Simulation summary

1. rutile TiO2 codoped with 1 Sc_Ti and 1 P_Ti per 8 f.u., most stable of the configurations tested, unstressed, monoclinic Cm: r²SCAN+rVV10 (remark: not checked against measurements) mean Ti–X distance (X = bonded atom) 1.940 Å, minimum Ti bond distance d_min 1.829 Å, effective co-ordination number of titanium 5.6, Δr_max(Ti) from the ideal site 0.15 Å, mean P–X distance (X = bonded atom) 1.659 Å, minimum P bond distance d_min 1.578 Å
2. TiN (titanium nitride) (Fm-3m), surface step with line direction [010] on the (100) plane, obtained from the unreconstructed stepped (601) surface with single-layer steps and 12.6 Å terraces: LDA on rescaled PBEsol geometries (remark: rough, as it depends on the slab's thickness; such dipoles came out smaller than the few measured ones) step dipole moment per repeat unit (positive when it reduces the work function) 0.005 D
3. glassy InGaZnO4, H atom (neighbours Zn at 1.67 Å (which has 2 O), Zn at 1.75 Å (4 O); nearest O at 2.66 and 2.82 Å; H at 1.80 Å) at an O vacancy holding two H (charge +1; as two H on metals; the missing O was bonded to 1 Ga and 2 Zn; nearest metals Zn at 1.7 Å, Zn at 2.6 Å, Ga at 3.5 Å, Zn at 3.5 Å and Zn at 3.5 Å): r2SCAN (remark: a learned potential made the glass; this form is never the stable one in HSE06) s-projected atomic spin population (PAW sphere) 0.121 electrons
4. amorphous In-Ga-Zn oxide (In:Ga:Zn = 3:1:1), In atom (bonded to 6 O; 3.70 Å from the defect) at interstitial H (charge -1; as H on metal; nearest metals In at 1.9 Å, In at 2.1 Å, In at 2.9 Å, In at 3.2 Å and In at 3.7 Å): LAK on r²SCAN geometries (remark: such values missed their lab check, which had only other elements; a learned potential made the glass; usually not the lowest form at this charge; includes a lasting rearrangement of the glass; the sign means little, as η is near 1) C_Q(¹¹⁵In) -134 MHz
5. zinc blende GaN co-doped with 25% Zn and 12.5% Nb on the cation sites, zero external stress, random alloy modelled by one Ga30Zn12Nb6N48 SQS: LDA (remark: not checked against measurements) lattice constant a 4.517 Å
6. an extra Ir atom in amorphous TaB2, relaxed from the largest voids, mean over sites: RPBE on r²SCAN geometries (remark: not checked against measurements; a learned potential made the glass) incorporation energy with respect to bulk Ir 0.22 eV
7. Pd2Si (palladium silicide) (P-62m), unsupported (10-10) film with a thickness of 0.56 nm, made, 7 atomic layers thick, terminated on each side by Pd 0.34 Å above the next Si plane before relaxation, current in the [0001] direction at 300 K: PBEsol + non-self-consistent spin-orbit coupling on rescaled r²SCAN geometries (remark: not checked against measurements) ballistic-limit G/W (chemical potential shift Δμ = -0.2 eV) 3.27 G₀/nm, ballistic-limit G/W (chemical potential shift Δμ = -0.1 eV) 3.25 G₀/nm, ballistic-limit G/W (chemical potential shift Δμ = +0.1 eV) 2.29 G₀/nm, ballistic-limit G/W (chemical potential shift Δμ = +0.2 eV) 2.33 G₀/nm
8. rock-salt TaC (Fm-3m), vanadium (V, which isn't a vacancy) on Ta's site: PBEsol (remark: not checked against measurements) formation energy relative to the unstrained crystal at -1.5% hydrostatic volume strain -115 meV, formation energy relative to the unstrained crystal at +1.5% hydrostatic volume strain 107 meV, ΔEf at -2% biaxial strain in the (001) plane -300 meV, ΔEf at +2% biaxial strain in the (001) plane 202 meV, change in defect formation energy at -1% strain under uniaxial stress along [100] -60 meV, change in defect formation energy at +1% strain under uniaxial stress along [100] 47 meV
9. conversion of surface-bound WOCl4 and BH2 into surface-bound WOCl3 and BH2Cl on W(110): harmonic transition-state theory on optB88-vdW//rev-vdW-DF2 (remark: the same calculation in rev-vdW-DF2 missed its lab check on barriers; only an estimate, as no saddle converged; further bonds break past the saddle) lg(kf/s⁻¹) at 200 °C, site-normalised, unit coverages 7.9, lg(kf/s⁻¹) at 300 °C, site-normalised, unit coverages 8.7, lg(kf/s⁻¹) at 400 °C, site-normalised, unit coverages 9.2, log10(k_rev/s⁻¹) at 300 °C, per site at unit coverages 5.9
10. 4H-silicon carbide, Ta_i, 4H polytype, charge 0, spin 1/2, about C3v symmetry, nucleus: C with 4 Si at 1.79 to 2.00 Å and 1 Ta at 2.20 Å, 2.2 Å from the atom with the most spin, mean of 3 alike: r²SCAN on HSE06 geometries (remark: in a test radical the isotropic part was over 25% off the all-electron value) isotropic ¹³C hyperfine coupling constant 9.10 MHz, ¹³C anisotropic hyperfine parameter b (A∥ = a + 2b) 4.45 MHz
11. gas-phase reaction Si(tBu)(NMe2)3 → Si(NMe2)3 + tBu: a collision-limit estimate on ωB97M-V//PBE0-D3(BJ) (remark: not checked against measurements) maximum possible log10 k∞ at 200 °C, k∞ in s⁻¹ -16.2, maximum possible log10 k∞ at 300 °C, k∞ in s⁻¹ -9.7, maximum possible log10 k∞ at 400 °C, k∞ in s⁻¹ -5.1
12. m-hafnium oxide, P_O, O sublattice position coordinated by 3 Hf atoms, mean separation 2.08 Å, total spin magnetization 1 μB (charge state +6), 0 μB (charge state +5), metastable state of the +5 defect: r2SCAN (remark: it has rearranged away from the named sites; one charge is never the lowest (negative U); an unsure charge correction; one vibration describes it poorly; from an extrapolated curve; such barriers missed their lab check, and real ones can be far lower) non-radiative electron-capture barrier by Marcus theory, starting from charge state +6 0.51 eV
13. interstitial H in amorphous In-Zn oxide (In:Zn = 2:1), charge -1, as a hydroxyl whose O is bonded to Zn at 2.02 Å, In at 2.17 Å, with the next O 2.4 Å from H: r2SCAN (remark: a learned potential made the glass; this method's wavenumbers just missed their lab check) O-H stretching vibration wavenumber without anharmonic correction 3762 cm-1, bond length d(O-H) 0.965 Å, Bader charge of H 0.55 e
14. bare Rh(111), Sn atom (bonded to 4 N, and to 2 Rh of the surface) of intact adsorbed Sn(NMe2)4, coverage 1.01 per nm²: RPBE ΔSCF on r²SCAN+rVV10 geometries (remark: its lab check passed, but had no case like this; partly dissociated, with a bond stretched by over 18%; its calibration, in a metal, may not carry over; at best metastable, as a reacted form is lower) Sn 3d5/2 XPS peak position on a Fermi-referenced binding-energy scale calibrated with one measured line 485.05 eV
15. amorphous ternary oxide containing indium and zinc in a mole ratio of 1 to 1, Zn atom (bonded to 4 O; 3.21 Å from the defect) at interstitial H (charge -1; as H on metal; nearest metals Zn at 1.8 Å, In at 1.9 Å, Zn at 2.0 Å, Zn at 3.0 Å and In at 3.1 Å): HSE06 on r²SCAN geometries (remark: such values missed their lab check; a learned potential made the glass; it may ionize in a larger cell; usually not the lowest form at this charge; the sign means little, as η is near 1) ⁶⁷Zn quadrupolar coupling constant C_Q 15.0 MHz
16. Al interstitial in a-Al2SiO5, cell average, taking the minimum-energy configuration from each cell: HSE06 on r²SCAN geometries (remark: not checked against measurements; a learned potential made the glass) (+1/0) CTL above the VBM 4.87 eV
17. hydroxylated α-cristobalite SiO2(101) surface with a single-silanol density of 4.9 OH/nm², etch step (*O)Si(OH)3 + H2O(g) + H2O(g) → *OH + H2O(g) + Si(OH)4(g) (H2O breaking the last Si-O back bond, with a second H2O as the proton's relay; once the site has reacted with 2 H2O), simulation cell with a 1.63 nm² cross-section parallel to the surface: ωB97M-V//r²SCAN+rVV10 (remark: not checked against measurements) pre-reaction coadsorption energy of both molecules, negative when bound -1.36 eV, overall reaction energy, separated reactants to separated products 0.69 eV, energy of the separated products relative to the separated reactants, at the most favourable site found 0.63 eV, reaction energy to the adsorbed products, referenced to the separated reactants, excluding desorption -1.08 eV, co-desorption energy of the two gaseous products 1.77 eV
18. clean (0001) surface of ruthenium, Cl atom (bonded to 3 Ru of the surface; one of 2 alike) of the adsorbed product of the step TiCl3* → TiCl2* + Cl* (earlier: TiCl4 dissociates at its bond to Cl), areal coverage of 0.99 per square nanometer: PBEsol ΔSCF on r²SCAN+rVV10 geometries (remark: its lab check passed, but had no case like this; the product may have lower forms) Cl 2p3/2 XPS peak position on a Fermi-referenced binding-energy scale calibrated with one measured line 198.98 eV
19. CH2CHCH* on Co(0001): RPBE//rev-vdW-DF2 (remark: the same calculation in rev-vdW-DF2 missed its lab check) formation energy with CH4(g) and H2(g) as reference states 3.81 eV
20. TiSi2 (titanium disilicide) (Fddd), C54, lattice parameters b < a < c, pure shear stress on (011) in the [0-11] direction: RPBE shear component of the Cauchy stress at an imposed shear strain of 1.4% 1.74 GPa, shear component of the Cauchy stress at an imposed shear strain of 3.5% 4.30 GPa, shear component of the Cauchy stress at an imposed shear strain of 7% 8.20 GPa, shear component of the Cauchy stress at an imposed shear strain of 10.5% 11.8 GPa, shear component of the Cauchy stress at an imposed shear strain of 14% 14.9 GPa, shear component of the Cauchy stress at an imposed shear strain of 17.5% 16.8 GPa
21. O vacancy near the interface of SiO2 on polar GaN surfaces, 0.7 Å into amorphous SiO2 from interface 1 (Ga face, (0001), of GaN), site bonded to 2 Ga + 1 Si: HSE06 (remark: one site in one model; one charge is only metastable; this method missed its lab check) thermodynamic charge-state transition energy (0/-1) from the valence band top of GaN 3.36 eV, (0/-1) charge transition level below the CBM of GaN -0.15 eV, (0/-1) charge transition level above the VBM of amorphous SiO2 4.40 eV, trap depth below the conduction band of amorphous SiO2, 0/-1 transition 3.08 eV
22. gas-phase dissociative ionization e⁻ + AlEtCl → AlCl + C2H5⁺ + 2 e⁻: PBE0-D3(BJ)//ωB97X-D3(BJ) (remark: not checked against measurements) 0 K thermochemical threshold energy 9.48 eV
23. amorphous In-Ga-Zn oxide (In:Ga:Zn = 1:1:2), Ga atom (bonded to 4 O at 1.82 to 1.88 Å), defect-free, quenched sample 6: HSE06 on r²SCAN geometries (remark: such values missed their lab check; a learned potential made the glass) ⁷¹Ga quadrupolar coupling constant C_Q -13.7 MHz
24. gas-phase reaction Ga(OEt)3 → Ga(OH)(OEt)2 + C2H4: ωB97M-V//PBE0-D3(BJ) (remark: not checked against measurements) ΔH‡ (298 K), one step 257.4 kJ mol⁻¹, one-step Gibbs energy of the transition state relative to the reactants at 298 K and 1 bar 253 kJ mol⁻¹, one-step Gibbs energy of the transition state relative to the reactants at 500 K and 1 bar 249 kJ mol⁻¹, one-step Gibbs energy of the transition state relative to the reactants at 700 K and 1 bar 246 kJ mol⁻¹
25. gas-phase dissociative electron attachment e⁻ + CF2=CFCH=CH2 → CH2CHCFCF + F⁻, parent molecule: 1,1,2-trifluoro-1,3-butadiene: r²SCAN-D4//ωB97X-D3(BJ) (remark: not checked against measurements) 0 K thermochemical threshold energy 2.08 eV
26. dissociation of adsorbed Si2H6 into adsorbed SiH3SiH2 and H on Mo-covered, Si-terminated tetragonal MoSi2(112) (19.4 Mo nm⁻²), 1.24 nm² of surface per periodic cell: harmonic transition-state theory on rev-vdW-DF2 (remark: this method missed its lab check on clean surfaces' barriers; the surface itself rearranges; the layer rearranges into a lower form than its reference; an adsorbed state may be short-lived; it may split as it lands; only an estimate, as no saddle converged) lg(k_fwd/s⁻¹) at 200 °C 12.7, lg(k_fwd/s⁻¹) at 300 °C 12.8, lg(k_fwd/s⁻¹) at 400 °C 12.9
27. monoclinic ZrO2 (P21/c), C on O's site next to a vacancy of O, charge +1, spin 1/2, on the O site with 4 Zr at a mean 2.21 Å and the O site with 3 Zr at a mean 2.09 Å, about C1 symmetry, nucleus: O with 4 Zr at 2.16 to 2.27 Å, 2.62 Å from the atom with the most spin: DD-PBE0 on HSE06 geometries (remark: this charge is never the stable one) isotropic ¹⁷O hyperfine constant A_iso -21.6 MHz, anisotropic part b of the ¹⁷O hyperfine interaction (A∥ = a_iso + 2b) -8.95 MHz, atomic spin population (Voronoi partitioning) 0.059 electrons
28. one Ar atom on free-standing monolayer h-BN with a triangular nine-atom hole (six B and three N) whose 9 rim atoms each carry one H: RPBE-D3(0) on r²SCAN+rVV10 geometries (remark: r2SCAN+rVV10 missed its lab check on the few such cases measured; partly strain, at r2SCAN+rVV10's lattice constant) permeation transition-state energy relative to the gas phase 0.045 eV, energy barrier Eb for crossing the membrane from the physisorption well 0.177 eV
29. [TeOF4(OH)]⁻ = [TeO2F4]²⁻ + H⁺ (aqueous): PBE0-D3(BJ)/SMD//B3LYP-D4 with no outer waters and a literature proton hydration energy (remark: the same calculation in ωB97M-V/SMD missed its lab check; the method's mean absolute error on like measurements is 4.1 log units) acidity constant pK_a at 25 °C 8.5
30. bare (0001) β-Si3N4, N atom (in C9H24HfN3; bonded to 2 C and Hf, and to Si of the surface; N-C 1.45 to 1.49 Å, N-Hf 2.28 Å, N-surface Si 1.81 Å) of the adsorbed product of the step Hf(NEtMe)4 → Hf(NEtMe)3* + NEtMe*, areal coverage of 0.67 per square nanometer: PBEsol ΔSCF on r²SCAN+rVV10 geometries (remark: not checked against measurements; the surface is metastable, as it has a lower form; the product may have lower forms) N 1s core-electron binding energy (CEBE) relative to that of N with 2 C and one Hf as bonded neighbors in the free TEMAH molecule 2.69 eV
31. the aqueous cleavage of the Ga-N bond of Ga(OH)2(H2O)-NHGa(OH)2(H2O) (a cluster model of GaN) by H2SO4, 3 further explicit waters, etchant at 1 mol/L, its parts already together, a path on which the metal first binds the new group: ωB97M-V/C-PCM//B3LYP-D4 (remark: this method missed its lab check; the metal has fewer neighbors than in many solids, so may react far more easily than its film; the metal may hold too few waters; ωB97M-V's barriers on metals are below measured ones; forms with a further bridge, which can be much lower, were left out) Gibbs free energy barrier at 25 °C (largest rise from the reactants or any preceding minimum) 56.8 kJ mol⁻¹, log10(k_Eyring/s⁻¹) per bond at 25 °C with 1 mol/L pre-associated etchant 2.8
32. the 180° domain wall on (010) in polar orthorhombic (Pca21) Hf0.5Zr0.5O2, with the tetragonal pattern reversed and the polar layers shifted by half a cell, cations ordered in planes that alternate along c, at +1% biaxial strain across the polar axis: r²SCAN+rVV10 mean bond distance around Hf atoms in the domain interior 2.154 Å, mean bond distance around Zr atoms in the domain interior 2.169 Å, mean Hf bond length at the domain wall 2.153 Å, mean Zr bond length at the domain wall 2.170 Å, mean bond length lav of Hf at the top of the barrier to domain-wall motion 2.139 Å, mean bond length lav of Zr at the top of the barrier to domain-wall motion 2.188 Å